Relaxed structures from a DFT study of the gas-phase oxidative addition RuH2(PF3)3 + N2H4 → RuH2(NH2)2(PF3)3

They can include metastable forms and fragments. Learned potentials proposed many of the starting structures.

A free molecule (9 F, 6 H, 2 N, 3 P and 1 Ru atoms, quintet), relaxed in ωB97X-D3(BJ):
21
pbc="F F F"
Ru -0.039 -0.15 -0.011
F 2.058 -0.187 -2.602
P 0.604 -0.481 -2.103
F -0.16 0.29 -3.232
F 0.467 -1.922 -2.704
F -2.606 0.482 1.883
P -1.259 -0.315 1.829
F -1.83 -1.72 2.22
F -0.724 0.091 3.242
F 2.805 1.542 -0.056
P 1.373 1.555 0.582
F 1.142 3.131 0.402
F 1.79 1.638 2.092
H 1.519 -0.37 0.739
H -1.438 -0.76 -0.648
N -1.465 1.953 -0.77
H -2.393 1.864 -1.197
H -1.252 2.956 -0.717
N 0.397 -2.8 0.3
H -0.211 -3.575 0.014
H 1.222 -3.224 0.737

An intermediate (9 F, 6 H, 2 N, 3 P and 1 Ru atoms, singlet), relaxed in ωB97X-D3(BJ):
21
pbc="F F F"
Ru -0.357 -0.29 0.014
F -3.38 0.811 0.436
P -2.233 -0.075 1.029
F -3.078 -1.355 1.296
F -2.253 0.499 2.483
F -0.961 2.491 -1.671
P -0.844 0.93 -1.75
F 0.131 0.861 -2.991
F -2.18 0.676 -2.519
F 1.416 0.949 2.535
P 0.738 1.272 1.162
F 1.957 1.996 0.49
F -0.041 2.552 1.616
H -1.109 -1.531 -0.734
H -0.155 -1.397 1.21
N 2.512 -1.264 0.166
H 3.202 -1.94 -0.151
H 2.057 -1.623 0.998
N 1.487 -1.099 -0.819
H 1.857 -0.485 -1.537
H 1.233 -1.978 -1.262

An intermediate (9 F, 6 H, 2 N, 3 P and 1 Ru atoms, singlet), relaxed in ωB97X-D3(BJ):
21
pbc="F F F"
Ru -0.009 -0.154 -0.58
F -1.133 -2.772 1.082
P -1.304 -1.865 -0.202
F -1.315 -3.012 -1.255
F -2.853 -1.667 -0.103
F -2.192 2.281 -0.768
P -1.286 1.465 0.211
F -2.379 1.169 1.298
F -0.608 2.686 0.929
F 0.738 2.459 -2.395
P 1.229 1.058 -1.902
F 2.683 1.484 -1.468
F 1.592 0.469 -3.296
H 0.945 -1.334 -1.206
H -0.883 -0.204 -1.926
N 0.616 -0.164 2.462
H 1.218 -0.496 3.211
H -0.177 -0.789 2.392
N 1.308 -0.205 1.21
H 1.905 0.614 1.176
H 1.906 -1.023 1.128
